{"formula": "interstitial H near the interface of SiO2 on the polar faces of GaN", "case": "1.8 Å into the amorphous SiO2 from interface 1, the Ga face, (0001), of GaN against SiO2, bonded to 1 O at charge +1, bonded to 1 Ga at charge -1, Fermi level at the VBM of GaN, against H2 molecules", "xc": "hybrid DFT (HSE06)", "remark": "one site in one model; not checked against measurements", "formation energy (charge +1) [eV]": -2.58, "formation energy (charge -1) [eV]": 2.50}
{"formula": "extra O atom at an interstitial site near the amorphous Al2O3/amorphous In3GaZn2O8 interface", "case": "2.3 Å into the amorphous Al2O3 from interface 1, bonded to 2 O at charge +2, bonded to 1 Al + 1 In + 1 Zn at charge -2, Fermi level at the VBM of amorphous In3GaZn2O8, against O2 molecules", "xc": "DFT (r2SCAN)", "remark": "one site in one model; the defect moves or rebonds away from this site; not checked against measurements", "formation energy (charge 0) [eV]": 1.35}
{"formula": "O on the N site near the interface of SiO2 on Si3N4", "case": "0.4 Å into the amorphous Si3N4 from interface 2, at a site bonded to 3 Si, Fermi level at the VBM of amorphous Si3N4, against O2 molecules and N2 molecules", "xc": "DFT (r2SCAN)", "remark": "one site in one model; not checked against measurements", "formation energy (charge +1) [eV]": -3.12}
{"formula": "silicon vacancy close to the Si(001)/Si4O5N2 interface", "case": "3.4 Å past interface 1 into silicon, position bonded to 4 Si, electron chemical potential at the Si VBM, atomic chemical potential from Si", "xc": "hybrid DFT (HSE06)", "remark": "one site in one model; a nearby site is lower; a lower state of another sort isn't counted; not checked against measurements", "formation energy (charge +2) [eV]": 4.39, "formation energy (charge +1) [eV]": 4.25, "formation energy (charge -1) [eV]": 5.06}